| Compound | Space group | Case | Method | Result |
|---|---|---|---|---|
| monoclinic Ba2AgAuO4 | C2/m | +3.38% shear strain between [100] and [001] | HSE | mean distance to the nearest neighbour 2.172 Å; shortest distance from Ba to its first shell of neighbours 2.671 Å; longest distance from Ba to its first shell of neighbours 2.755 Å |
| tetragonal zirconium silicate | I-4 | on the lattice of TiSiO4 | HSE | mean distance to the nearest neighbour 1.669 Å; mean distance from the Zr site to its 4 nearest neighbours 1.939 Å |
| monoclinic Pb2SnSe3 | P2_1/m | on the lattice of Pb2SnS3 | GGA-PBEsol | mean distance to the nearest neighbour 2.900 Å; mean distance from the Se site to its 6 nearest neighbours 2.926 Å |
| tetragonal Sc3S4 | I4/mmm | +1.6% biaxial strain in the (100) plane, other dimensions held | r²SCAN | mean distance to the nearest neighbour 2.584 Å; shortest distance from S to its first shell of neighbours 2.571 Å; longest distance from S to its first shell of neighbours 2.634 Å |